compound, symmetry, case, functional, remark, result
ZnSnPSb, #9, "germanium-on-phosphorus substitution, 1/8 substitution", PBEsol, -, computed electronic gap between occupied and empty levels 0.000 eV
Na5NpO6, C2/m, "F substituting for O (site 1 of 2), 1 in 18", HSE06, -, computed electronic gap between occupied and empty levels 2.878 eV; net magnetic moment of the simulation cell (spin only) 1 μ_B; highest spin magnetic moment among all atomic sites 1.238 μ_B
Hf₂NiAsP, #194, "(101̄0) surface, film 13.0 angstroms in thickness", r2SCAN, -, average DOS within approximately ±0.2 eV of the Fermi level 0.320 states/eV per atom
NiHgF₆, #148, "neutral nickel vacancy, 32-atom supercell", r2SCAN, -, net magnetic moment of the simulation cell (spin only) 2 μ_B; highest spin magnetic moment among all atomic sites 0.181 μ_B
SrGeF, -, "film, in (112̄0) orientation,, film thickness ~8 Å, plane indexed on the ordered lattice", BLYP, -, computed bandgap energy 0.43 eV
Ag2CuInS4, I-4, "(100) surface, 5.6 Å film", PBEsol, -, E_vac − E_VBM 5.43 eV
SnCl2, C2/m, "sheet, 1 layer", r2SCAN+rVV10, -, conduction band minimum below the vacuum level 3.94 eV
CoIn₆Bi₂, #189, "(101̄0) surface, film 13.8 angstroms in thickness", r2SCAN+rVV10, -, specific surface energy 0.49 J/m²
Mg₃Rh₂PdIn₃, #189, "cobalt-on-rhodium substitution, 1/6 substitution", HSE06, -, substitutional energy 1.78 eV
CdAlSbS, R3m, "(11-20) surface, 10.6 Å film", rev-vdW-DF2, -, E_vac − E_VBM 5.29 eV
TiVN, #156, "(112̄0) surface, film 8.7 angstroms in thickness", PBEsol, -, magnetization M 0.11 Bohr magnetons per atom
YTi2Rh2, I4/mmm, -, TM, doubtful: it includes the strain energy of another functional's geometry, formation enthalpy -0.56 eV/atom
Y2IrIn, P4/mmm, -, SevenNet-0 (machine-learned potential), doubtful: it relaxed to a cell whose proportions differ from the given one's by over 8%, elastic constant C44 21.97 GPa; Poisson's ratio from the Hill-averaged bulk and shear moduli 0.333; longitudinal acoustic velocity (polycrystalline average) 3.150 km s⁻¹; transverse acoustic velocity vT in polycrystalline form 1.576 km s⁻¹; elastic-constant Debye temperature TD 182.0 K
V₄NiGa, #65, -, LDA, doubtful: it includes the strain energy of another functional's geometry, formation enthalpy -0.22 eV/atom
SnGe3, C2/m, "neutral Sn-on-Ge antisite (site 6 of 6), 32-atom cell", r2SCANh, -, computed electronic gap between occupied and empty levels 0.138 eV
Sc₆Sn₂N, #225, "neutral native scandium interstitial, 36-atom supercell", r2SCAN, -, average DOS within approximately ±0.4 eV of the Fermi level 0.961 states/eV per atom
MgPd₂Cu, #123, -, BEEF-vdW, -, average DOS within approximately ±0.4 eV of the Fermi level 0.263 states/eV per atom
NaBH₃, #2, -, HISS, -, computed bandgap energy 6.45 eV
Hf₂RhAu₃, #99, -, TM, doubtful: it includes the strain energy of another functional's geometry, formation enthalpy -0.64 eV/atom
Ru₂Al₃, #139, "arsenic-on-ruthenium substitution, 1/10 substitution", HSE06, -, substitutional energy 3.29 eV
Ti₃Te, #221, "(111) surface, film 14.1 angstroms in thickness", PBEsol, -, average DOS within approximately ±0.2 eV of the Fermi level 1.210 states/eV per atom
ordered Ba₀.₅Ca₀.₅Au, #123, "(110) surface, film 5.3 angstroms in thickness", r2SCAN, -, average DOS within approximately ±0.2 eV of the Fermi level 0.703 states/eV per atom
Y₄ScAg₅, #123, "(110) surface, film 7.4 angstroms in thickness", r2SCAN, -, WF 3.30 eV
AgCuAl2S4, I-42m, "Co substituting for Al, 1 in 8", r2SCAN, -, substitutional energy 2.26 eV